DFT results

crystal & space group & case & method & remark & surface energy [J/m2] \\
\hline
Y$_3$Ni$_2$RhAs$_3$(001) & Cmcm & no spin & r2SCAN & - & 1.65 \\
LaRhO3 & Pnma & (011) surface & PBEsol & may be polar & 1.53 \\
VCo$_3$Si$_6$(104) & P$\bar{4}$c2 & no spin & r2SCAN & - & 1.24 \\
Co$_4$GeB(001) & Pnma & no spin & r2SCAN & - & 1.86 \\
PbB$_2$O$_4$(100) & Pccn & - & r2SCAN & - & 0.23 \\
TaSbO$_5$(100) & P2/c & - & r2SCAN & - & 1.00 \\
skippenite (Bi$_2$TeSe$_2$) & - & (0001)-oriented surface & r²SCAN+rVV10 & - & 0.16 \\
Zn$_2$GeTe$_4$(001) & I$\bar{4}$ & - & r2SCAN & - & 0.39 \\
LiCu$_2$PS$_4$(120) & Pmn2$_1$ & - & r2SCAN & - & 0.29 \\
K$_2$SbOF$_5$(110) & Cm & - & r²SCAN+rVV10 & - & 0.32 \\
FeSi(011) & Pnma & - & r2SCAN & - & 1.89 \\
Ti4Pt2B9 & P3m1 & (0001) surface & PBEsol & - & 2.07 \\
Lu$_{12}$Zr$_{11}$PO$_{41}$N(10$\bar{1}$) & P1 & - & r2SCAN & - & 1.08 \\
K2LiGdH6 & Fm-3m & (111) surface & r2SCAN & - & 0.14 \\
Hf$_5$Sb$_4$(11$\bar{2}$2) & P6$_3$/mcm & - & r2SCAN & - & 0.86 \\
LiCr$_4$N$_5$(101) & I4/m & - & r2SCAN & - & 1.69 \\
Ti$_8$Al$_2$Sn$_3$N$_4$(001) & Pm & - & r2SCAN & - & 0.69 \\
Mg$_{12}$Ni$_5$Ti$_2$O$_{21}$(13$\bar{5}$) & C2 & - & r2SCAN & - & 1.06 \\
ScIn3O6 & Ia-3 & (111) surface & r2SCAN & - & 1.02 \\
Al$_3$VO$_6$($\bar{1}$11) & P$\bar{1}$ & - & r²SCAN+U & - & 1.70 \\
Ni$_2$Ga$_3$(01$\bar{1}$1) & P$\bar{3}$m1 & no spin & r2SCAN & - & 1.37 \\
CaMn2As2 & P-3m1 & (11-21) surface & r2SCAN & - & 1.19 \\
zinkosite (ZnSO$_4$) & - & (110)-oriented surface & r2SCAN & - & 0.53 \\
TlO(OH) & Cmc2$_1$ & (150)-oriented surface & r²SCAN+rVV10 & - & 0.67 \\
Sc$_4$ZrN$_5$(310) & I4/m & - & r2SCAN & - & 1.44 \\
LiGdHg$_{10}$Se$_4$S$_8$(001) & Pc & - & r²SCAN+rVV10 & - & 0.42 \\
trigonal Te(20$\bar{2}$1) & P3$_1$21 & - & r²SCAN+rVV10 & - & 0.35 \\
UNiSi$_2$(131) & Cmcm & - & r2SCAN & - & 1.54 \\
SmDyAl$_2$O$_6$(211) & Pmn2$_1$ & - & r2SCAN & - & 1.66 \\
inverse perovskite PbSr$_{3}$N (2 2 1) & - & - & r2SCAN & perhaps lowered by a distortion & 0.70 \\
CsBaCaH$_3$S(112) & P4/nmm & - & r2SCAN & perhaps lowered by a distortion & 0.06 \\
Ba$_2$TiTaO$_6$(210) & Fm$\bar{3}$m & - & r2SCAN & - & 1.33 \\